reaction IrCp(CO)2* → Ir(cyclo[CCHCHCHCH])(CO)2* + H* on Ir(111) precovered with 5.0 O per nm², simulation cell of 1.61 nm² in the surface plane; harmonic transition-state theory on RPBE//rev-vdW-DF2 (remark: may be too fast, as any rise to the separated fragments isn't counted); log10 of the reaction probability per collision from the gas (300 °C, if the layer doesn't block it): -6.2